crystal; case; functional; remark; result
InAlP2 (P-4m2) with C on 12.5% of the Al sites (1.4×10²¹ cm⁻³); ordered alloy, periodic array of neutral dopants, at the undoped r2SCAN lattice, site symmetry m, no spin-orbit coupling; DFT-r2SCAN; "not checked against measurements; another form is close in energy, and other methods may prefer it; the valence band edge is ill-defined"; "calculated mean energy of the lowest majority-spin impurity band in the gap above the valence band edge 0.47 eV; calculated bottom of the lowest majority-spin dopant-induced band in the gap, with respect to the VBM 0.32 eV; calculated lowest spin-majority gap impurity band, upper edge above the VBM 0.58 eV; electron occupancy of the lowest spin-up (majority) impurity band in the gap 100 %; share on C of the lowest majority-spin impurity band in the gap 28 %; localisation on the atoms neighbouring C of the lowest majority-spin in-gap impurity band 27 %"
c-Si (Fd-3m) at a substitutional Mn doping level of 7.7×10²⁰ cm⁻³ (atomic fraction 1.56%); neutral dopants in a periodic supercell, lattice constants fixed at the undoped r2SCAN values, -43m site symmetry, without SOC; DFT-r2SCAN; "not checked against measurements; the valence band edge is ill-defined"; "calculated mean energy of the lowest majority-spin impurity band in the gap above the valence band edge 0.17 eV; calculated bottom of the lowest majority-spin dopant-induced band in the gap, with respect to the VBM 0.01 eV; calculated lowest spin-majority gap impurity band, upper edge above the VBM 0.73 eV; electron occupancy of the lowest spin-up (majority) impurity band in the gap 89 %; share on Mn of the lowest majority-spin impurity band in the gap 32 %; localisation on the atoms neighbouring Mn of the lowest majority-spin in-gap impurity band 27 %"
beryllium-doped 4H-SiC (P6_3mc) containing 3.0×10²¹ cm⁻³ of substitutional Be_C (6.25% of that sublattice); ordered neutral k-site dopants, 4 Si neighbors, undoped-host lattice (r2SCAN), site sym. 3m, w/o SOC; LAK on r2SCAN geometries; "not checked against measurements; another form is close in energy, and other methods may prefer it; the valence band edge is ill-defined"; "calculated mean energy of the lowest majority-spin impurity band in the gap above the valence band edge 0.12 eV; calculated bottom of the lowest majority-spin dopant-induced band in the gap, with respect to the VBM -0.67 eV; calculated lowest spin-majority gap impurity band, upper edge above the VBM 0.93 eV; electron occupancy of the lowest spin-up (majority) impurity band in the gap 100 %; share on Be of the lowest majority-spin impurity band in the gap 25 %; localisation on the atoms neighbouring Be of the lowest majority-spin in-gap impurity band 33 %"
cubic BN (F-43m) containing 2.7×10²¹ cm⁻³ substitutional Si on N sites (3.12% site fraction); neutral dopants in a periodic supercell, lattice constants fixed at the undoped r2SCAN values, 3m site symmetry, without SOC; HSE06 on r2SCAN geometries; "not checked against measurements; another form is close in energy, and other methods may prefer it"; "calculated mean energy of the lowest majority-spin impurity band in the gap above the valence band edge 1.49 eV; calculated bottom of the lowest majority-spin dopant-induced band in the gap, with respect to the VBM 1.33 eV; calculated lowest spin-majority gap impurity band, upper edge above the VBM 1.87 eV; electron occupancy of the lowest spin-up (majority) impurity band in the gap 100 %; share on Si of the lowest majority-spin impurity band in the gap 25 %; localisation on the atoms neighbouring Si of the lowest majority-spin in-gap impurity band 32 %"